First-principles data

ZrO2:Al (Pca2₁, 6.25% cation-site substitution, 1.56% of O sites vacant for charge balance), single-domain (001) epitaxial film at -2% in-plane biaxial strain, single Zr30Al2O63 SQS, 1 ∥ long axis, 3 ∥ polarization defined relative to the fluorite phase | DFT-LDA (remark: not checked against measurements) | stiffness tensor element c44: 72 GPa | stiffness tensor element c55: 76 GPa | stiffness tensor element c66: 118 GPa
polar orthorhombic (Pca21) HfO2 with V on 3.12% of the cation sites and N on 1.56% of the anion sites, stress-free, one quasi-random Hf31VO63N cell, single domain, axis 1 the long one and 3 along the polarization as counted from fluorite | DFT (PBEsol) (remark: not checked against measurements) | stiffness tensor element c44: 86 GPa | stiffness tensor element c55: 79 GPa | stiffness tensor element c66: 126 GPa
Hf0.5Zr0.5O2 (Pca2₁) doped with Ce at 3.12% of the cation sublattice, zero stress, single Zr16Hf15CeO64 SQS, single domain, axis 1 ∥ long axis, axis 3 ∥ P (fluorite reference) | r2SCAN+rVV10 (remark: not checked against measurements) | stiffness tensor element c44: 92 GPa | stiffness tensor element c55: 92 GPa | stiffness tensor element c66: 130 GPa
polar orthorhombic (Pca21) ZrO2 with Mg on 3.12% of the cation sites and compensating vacancies on 1.56% of the O sites, (001) film at -2% biaxial strain, one quasi-random Zr31MgO63 cell, single domain, axis 1 the long one and 3 along the polarization as counted from fluorite | DFT (PBEsol) (remark: not checked against measurements) | stiffness tensor element c44: 78 GPa | stiffness tensor element c55: 86 GPa | stiffness tensor element c66: 126 GPa